{"formula": "Mg₃ZnSe₄", "sg": "R3̄m", "xc": "PBEsol", "θ_D from the mean sound velocity [K]": 358.8}
{"formula": "Y₃SnSb₄", "sg": "Pm3̄m", "xc": "PET-OMAD-S (machine-learned potential)", "θ_D from the mean sound velocity [K]": 216.4}